{"formula": "gaseous Ni(dmae)2", "case": "name: bis(2-dimethylaminoethoxo)nickel", "xc": "ωB97M-V//ωB97X-D3(BJ)", "Ni(3d) character of the attached electron's orbital at the anion's equilibrium geometry [%]": 90, "O(2p) character of the attached electron's orbital at the anion's equilibrium geometry [%]": 8, "RMS orbital radius of the additional electron in the relaxed negative ion [Å]": 1.0}